compound	case	functional	remark	⟨d$_{NN}$⟩ around Nb [angstrom]	Nb offset from the regular lattice position [angstrom]	mean nearest-neighbour distance at the substitution site in the pristine host [angstrom]
Nb-doped 2H-MoSe$_{2}$ (P63/mmc, 12.5% of Mo sites substituted, 2.0×10²¹ cm⁻³)	bulk layered crystal, periodic array of neutral dopants, at the undoped r2SCAN+rVV10 lattice, site symmetry -6m2	r2SCAN+rVV10	not checked against measurements	2.559	0.00	2.530
Nb-doped 2H-MoTe$_{2}$ (P63/mmc, 12.5% of Mo sites substituted, 1.6×10²¹ cm⁻³)	bulk layered crystal, periodic array of neutral dopants, at the undoped r2SCAN+rVV10 lattice, site symmetry -6m2	r2SCAN+rVV10	not checked against measurements	2.761	0.00	2.722
2H-MoSe$_{2}$ (P63/mmc) substitutionally doped with niobium to 3.2×10²⁰ cm⁻³ (2% of the molybdenum sites)	bulk layered crystal, periodic array of neutral dopants, at the undoped r2SCAN+rVV10 lattice, site symmetry -6m2	r2SCAN+rVV10	not checked against measurements	2.569	0.00	2.530